## NiSrF4, thin film exposing the (010) face, around 7 Å in thickness, indices relative to the ordered structure's axes, outermost F exchanged for Cl
HSE12s results
electron affinity: 2.63 eV

## rhombohedral GaInNAs (11-20) surface in R3m, rhombohedral, d_slab = 3.7 Å
HISS results
electron affinity: 3.46 eV

## monoclinic ZnHg2Te3 (010) surface in Cc, monoclinic, d_slab = 6.8 Å
N12 results
electron affinity: 3.72 eV

## trigonal GaIrSrO6 (11-20) surface in P312, trigonal, d_slab = 10.3 Å
DFT (PBEsol) results
electron affinity: 5.80 eV

## trigonal Ca2SrN2 (11-20) surface in P-3m1, trigonal, d_slab = 5.9 Å
HSE06 hybrid DFT results
electron affinity: 2.11 eV

## RhAgRb2Cl6, thin film exposing the (10-10) face, around 12 Å in thickness, indices relative to the ordered structure's axes, outermost Rb exchanged for Na
DFT (PBEsol) results
electron affinity: 4.24 eV

## monoclinic Zn2Fr2Te3 (010) surface in C2/m, monoclinic, d_slab = 6.7 Å
HSE12s results
remark: doubtful: the cell's symmetry or starting geometry may have kept it from a lower structure
electron affinity: 2.36 eV

## orthorhombic Ca2CdAsBi (100) surface in Cmc2_1, orthorhombic, d_slab = 4.5 Å
DFT-LDA results
electron affinity: 3.77 eV

## orthorhombic AuCs3Ge4 (001) surface in Pmmn, orthorhombic, d_slab = 12.2 Å
vdW-DF3-opt1 results
electron affinity: 2.47 eV

## orthorhombic Ti2N2S (010) surface in Cmc2_1, orthorhombic, d_slab = 5.9 Å
r2SCAN meta-GGA results
electron affinity: 3.57 eV

## rhombohedral RuFrF6 (11-20) surface in R-3m, rhombohedral, d_slab = 12.2 Å
r2SCAN meta-GGA results
electron affinity: 6.23 eV

## tetragonal SnCd2SiAs4 (100) surface in I-4, tetragonal, d_slab = 14.9 Å
r2SCAN meta-GGA results
electron affinity: 3.95 eV

## monoclinic PuCs2O2Cl4 (001) surface in C2/m, monoclinic, d_slab = 5.9 Å
HSE06 hybrid DFT results
electron affinity: 4.72 eV

## tetragonal TaN (110) surface in I4_1md, tetragonal, d_slab = 5.1 Å
HISS+SOC results
electron affinity: 2.44 eV

## rhombohedral ZnLi4N2 (11-20) surface in R-3m, rhombohedral, d_slab = 9.0 Å
r2SCAN meta-GGA results
electron affinity: 2.48 eV

## Li2PbGeS3Se in Cm, (010) surface, 9.2 Å film
EV93 results
electron affinity: 2.49 eV